DFT results

RPBE//r2SCAN+rVV10 gives the reaction HCl(g) → HCl(surface, split or whole) on β-Si3N4(0001) with 6.0 NH2 and 6.0 NH per nm², after adsorbing 1.3 HCl per nm² (1.50 nm² cell) (remark: not checked against measurements) an average reaction energy from zero to this coverage of -0.59 eV and a coverage-averaged reaction energy, 0.7 nm⁻² → this coverage of -0.71 eV.